Computed values

DFT-PBEsol predicts that SrTiPt₂Ga₂ (Imm2) has a mean density of states in a window of roughly ±0.2 eV centred on EF of 0.672 states/eV per atom.

EAM (force field) predicts that FePtNi₆ (Cmcm) (+0.75% (010) biaxial strain) has a V/N of 11.2 Å³ per atom.

DFT-PBE gives AgCuNiBi (F4̄3m) a calculated bandgap energy of 0.00 eV.

SevenNet-0 (machine-learned potential) predicts that Sc₂BiAlO₆ (R3) (remark: without LO-TO splitting) has a highest Γ-point phonon frequency of 625 cm⁻¹.